Computed values

## P-3m1 Sb₂Te(0001) on top of F-43m BN(110)
r2SCAN+rVV10 results
shortest nearest-neighbor distance across the interface: 3.45 Å
interface dipole potential: 0.05 eV

## P6₃/mmc PtSn(10-10) on top of P6₃/mmc GaSe(0001)
r2SCAN+rVV10 results
shortest nearest-neighbor distance across the interface: 3.24 Å
interface dipole potential: 0.26 eV

## Pm-3m VTc(110) on top of Fd-3m ZnGa₂O₄(110)
r2SCAN+rVV10 results
shortest nearest-neighbor distance across the interface: 1.89 Å
interface dipole potential: -0.40 eV

## P4₂/n Hf₃Ge(110) on top of F-43m GaP(110)
r2SCAN+rVV10 results
shortest nearest-neighbor distance across the interface: 2.47 Å
interface dipole potential: -0.82 eV

## Fm-3m Pt(110) on top of C2/m ZnV₂O₆(001)
r2SCAN+rVV10 results
shortest nearest-neighbor distance across the interface: 2.02 Å
interface dipole potential: 0.30 eV

## Pnma NiSi(001) on 4H SiC(11-20)
r2SCAN+rVV10 results
shortest nearest-neighbor distance across the interface: 1.82 Å
interface dipole potential: -0.42 eV

## I4/mmm TaNi₂(001) on top of R-3m Bi₄Te₃(01-15)
r2SCAN+rVV10 results
shortest nearest-neighbor distance across the interface: 2.49 Å
interface dipole potential: 1.10 eV

## Fd-3m SrPd₂(110) on top of F-43m GaAs(110)
r2SCAN+rVV10 results
shortest nearest-neighbor distance across the interface: 2.40 Å
interface dipole potential: -0.82 eV

## P6₃/mmc PtSb(10-10) on top of C2/c Bi₂Se₃O₁₀(110)
r2SCAN+rVV10 results
shortest nearest-neighbor distance across the interface: 2.61 Å
interface dipole potential: 0.18 eV

## P4/mmm BaNb₇O₉(001) on top of F-43m ScPdSb(100)
r2SCAN+rVV10 results
shortest nearest-neighbor distance across the interface: 2.22 Å
interface dipole potential: -1.00 eV

## Fm-3m PtIn₂(111) on top of R3m InSe(0001)
r2SCAN+rVV10 results
shortest nearest-neighbor distance across the interface: 3.02 Å
interface dipole potential: -0.15 eV

## R-3m Bi(0001) on top of Fm-3m ThO₂(111)
r2SCAN+rVV10 results
shortest nearest-neighbor distance across the interface: 3.16 Å
interface dipole potential: 0.23 eV

## P6/mmm LaCu2(10-11) on I4/mmm La2O2Te(101)
r2SCAN+rVV10 results
shortest nearest-neighbor distance across the interface: 2.36 Å
interface dipole potential: 1.96 eV

## P6/mmm VB2(10-12) on F-43m ScNiBi(110)
r2SCAN+rVV10 results
shortest nearest-neighbor distance across the interface: 2.00 Å
interface dipole potential: -0.05 eV

## Imma Zn₂SnO₄(001) [spinel (100)] on top of I-42d CdSnAs₂(100)
r2SCAN+rVV10 results
shortest nearest-neighbor distance across the interface: 1.86 Å

## P6/mmm ZrB₂(11-20) on top of P4₂/mbc PdSe(110)
r2SCAN+rVV10 results
shortest nearest-neighbor distance across the interface: 2.05 Å

## I-42d MgSiAs₂(001) on top of P4mm PbTiO₃(210)
r2SCAN+rVV10 results
shortest nearest-neighbor distance across the interface: 1.65 Å
interface dipole potential: 0.58 eV

## Pm-3m LuPd(100) on top of Cmce Ba₅Sb₄(001)
r2SCAN+rVV10 results
shortest nearest-neighbor distance across the interface: 2.68 Å
interface dipole potential: 2.39 eV

## Fm-3m Au(111) on top of P6₃/mmc WS₂(0001)
r2SCAN+rVV10 results
shortest nearest-neighbor distance across the interface: 2.98 Å
interface dipole potential: 0.63 eV

## Ccce AuSn₄(010) on top of P4₂/m PdS(001)
r2SCAN+rVV10 results
shortest nearest-neighbor distance across the interface: 2.51 Å
interface dipole potential: -0.95 eV

## Fm-3m YB₁₂(110) on top of C2/c Nb₂O₅(100)
r2SCAN+rVV10 results
shortest nearest-neighbor distance across the interface: 1.40 Å
interface dipole potential: -1.60 eV

## Pnma ZrGe(010) on top of Fm-3m GeTe(110)
r2SCAN+rVV10 results
shortest nearest-neighbor distance across the interface: 2.55 Å
interface dipole potential: -1.02 eV

## Fm-3m Co(100) on Pm-3m ScF3(100)
r2SCAN+rVV10 results
shortest nearest-neighbor distance across the interface: 2.12 Å
interface dipole potential: -0.42 eV

## P63/mmc Pm(0001) on P41212 SiO2(101)
r2SCAN+rVV10 results
shortest nearest-neighbor distance across the interface: 2.37 Å
interface dipole potential: -2.37 eV

## Pn-3m SiC₂N₄(100) on top of R3m Ga₃PO₇(11-20)
r2SCAN+rVV10 results
shortest nearest-neighbor distance across the interface: 1.66 Å

## Fm-3m YSb(100) on top of P4₂/mnm ZnF₂(100)
r2SCAN+rVV10 results
shortest nearest-neighbor distance across the interface: 2.09 Å
interface dipole potential: -0.68 eV

## Fm-3m PaN(111) on top of P-31m InSiTe₃(0001)
r2SCAN+rVV10 results
shortest nearest-neighbor distance across the interface: 2.82 Å
interface dipole potential: -1.28 eV

## I4₁/amd Zr₉S₂(001) on top of R-3c Al₂O₃(01-12)
r2SCAN+rVV10 results
shortest nearest-neighbor distance across the interface: 2.17 Å
interface dipole potential: 0.28 eV

## Pm-3m LaMg(111) on top of P6₃/mmc MgMoN₂(0001)
r2SCAN+rVV10 results
shortest nearest-neighbor distance across the interface: 2.08 Å
interface dipole potential: 0.31 eV

## Fd-3m YNi₂(100) on top of Fm-3m CaS(100)
r2SCAN+rVV10 results
shortest nearest-neighbor distance across the interface: 2.29 Å
interface dipole potential: 1.62 eV

## Fm-3m TiN(100) on top of R3m InSe(0001)
r2SCAN+rVV10 results
shortest nearest-neighbor distance across the interface: 3.03 Å
interface dipole potential: -1.33 eV

## P6₃/mmc Cd(0001) on top of Fm-3m CaF₂(111)
r2SCAN+rVV10 results
shortest nearest-neighbor distance across the interface: 2.84 Å
interface dipole potential: 0.51 eV